{"formula": "IO2F", "sg": "Cc", "case": "+3% biaxial strain in the (010) plane", "xc": "PBEsol+D3(BJ)", "remark": "doubtful: it relaxed to a cell whose proportions differ from the given one's by over 8%", "E(ε) − E(0) [meV atom⁻¹]": 6.140, "average in-plane stress (tensile positive) [GPa]": 2.211}
{"formula": "zinc blende ZnS", "sg": "F-43m", "case": "-3% biaxial strain in the (111) plane, other dimensions held", "xc": "Stillinger-Weber (force field)", "E(ε) − E(0) [meV atom⁻¹]": 28.47, "average in-plane stress (tensile positive) [GPa]": -9.767}
{"formula": "ordered Ge0.125Si0.875", "sg": "I-42m", "case": "+3% biaxial strain in the (001) plane", "xc": "GFN1-xTB (tight binding)", "E(ε) − E(0) [meV atom⁻¹]": 14.98, "average in-plane stress (tensile positive) [GPa]": 3.437}
{"formula": "C54 TiSi2", "sg": "Fddd", "case": "+2.4% uniaxial strain along [001]", "xc": "r2SCAN", "remark": "doubtful", "E(ε) − E(0) [meV atom⁻¹]": 9.272}
{"formula": "Rb2ZnGeSe4", "sg": "I-42m", "case": "-3% biaxial strain in the (100) plane, other dimensions held", "xc": "LDA", "E(ε) − E(0) [meV atom⁻¹]": 13.04, "average in-plane stress (tensile positive) [GPa]": -2.822}
{"formula": "sphalerite zinc telluride", "case": "+4.5% shear strain between [001] and [110]", "xc": "PET-MAD-S 1.6+D3(BJ) (machine-learned potential)", "E(ε) − E(0) [meV atom⁻¹]": 5.829, "tangential stress [GPa]": 1.490}
{"formula": "lithium nitride", "sg": "Pm-3m", "case": "+3% uniaxial strain along [001]", "xc": "LDA", "E(ε) − E(0) [meV atom⁻¹]": 4.463, "uniaxial stress (tension positive) [GPa]": 3.202}
{"formula": "rhombohedral graphite (carbon)", "case": "-1.6% biaxial strain in the (0001) plane", "xc": "LDA", "E(ε) − E(0) [meV atom⁻¹]": 18.91, "average in-plane stress (tensile positive) [GPa]": -22.65}
{"formula": "rock-salt NaCl", "sg": "Fm-3m", "case": "+2.4% biaxial strain in the (110) plane", "xc": "rSCAN", "E(ε) − E(0) [meV atom⁻¹]": 2.147, "average in-plane stress (tensile positive) [GPa]": 0.960}
{"formula": "ordered Ga0.25Al0.75N", "sg": "P-43m", "case": "+1.5% biaxial strain in the (111) plane, other dimensions held", "xc": "r2SCAN", "E(ε) − E(0) [meV atom⁻¹]": 7.459, "average in-plane stress (tensile positive) [GPa]": 7.546}
{"formula": "B2Al4P5As", "sg": "P3m1", "case": "+1.5% biaxial strain in the (0001) plane", "xc": "CHGNet 0.3.0 (machine-learned potential)", "E(ε) − E(0) [meV atom⁻¹]": 1.731, "average in-plane stress (tensile positive) [GPa]": 1.228}
{"formula": "Zr2Ag3", "sg": "P4/nmm", "case": "+1% biaxial strain in the (100) plane", "xc": "PET-MAD-S 1.6 (machine-learned potential)", "E(ε) − E(0) [meV atom⁻¹]": 0.454, "average in-plane stress (tensile positive) [GPa]": 0.300}
{"formula": "CuAu-ordered Ga0.5Al0.5As", "case": "-0.75% biaxial strain in the (100) plane", "xc": "PBEsol", "E(ε) − E(0) [meV atom⁻¹]": 1.219, "average in-plane stress (tensile positive) [GPa]": -1.129}
{"formula": "yttrium orthoaluminate", "sg": "P3m1", "case": "-3% biaxial strain in the (0001) plane, other dimensions held", "xc": "r2SCAN", "E(ε) − E(0) [meV atom⁻¹]": 29.89, "average in-plane stress (tensile positive) [GPa]": -13.56}
{"formula": "cubic niobium-tin", "case": "+1.6% uniaxial strain along [001]", "xc": "MACE-MPA-0 (machine-learned potential)", "E(ε) − E(0) [meV atom⁻¹]": 2.633, "uniaxial stress (tension positive) [GPa]": 2.768}
{"formula": "Cu2ScAlSe4", "sg": "I-42m", "case": "+1.5% biaxial strain in the (001) plane", "xc": "BLYP", "E(ε) − E(0) [meV atom⁻¹]": 2.307, "average in-plane stress (tensile positive) [GPa]": 1.006}